DFT results

PBEsol run on hcp Cu [P63/mmc], (0001) surface, 8.2 Å film finished: specific surface energy = 1.60 J/m2 [experimental value: Cu (Fm-3m): mean surface energy = 1.65 J/m²]